DFT results

* gas-phase reaction InCl2Br → InCl2 + Br: ωB97M(2)//PBE0-D3(BJ) (remark: not checked against measurements) bond dissociation enthalpy at 298 K 313.2 kJ/mol
* gas-phase reaction TiF2(OH)2 → TiF(OH)2 + F: CCSD(T)//PBE0-D3(BJ) bond dissociation enthalpy at 298 K 555.4 kJ/mol
* gas-phase reaction ZnMe(Me-amd) → ZnMe + Me-amd, Me-amd: N,N'-dimethylacetamidinato: ωB97M-V//PBE0-D3(BJ) (remark: not checked against measurements; unsure, as CCSD(T) disagrees) bond dissociation enthalpy at 298 K 354.2 kJ/mol, Gibbs energy of reaction at 298 K and 1 bar 309 kJ/mol, Gibbs energy of reaction at 500 K and 1 bar 275 kJ/mol, Gibbs energy of reaction at 700 K and 1 bar 241 kJ/mol
* gas-phase reaction TaF4(OEt) → TaF3(OEt) + F: ωB97M-V//PBE0-D3(BJ) bond dissociation enthalpy at 298 K 580.7 kJ/mol, Gibbs energy of reaction at 298 K and 1 bar 540 kJ/mol, Gibbs energy of reaction at 500 K and 1 bar 511 kJ/mol, Gibbs energy of reaction at 700 K and 1 bar 482 kJ/mol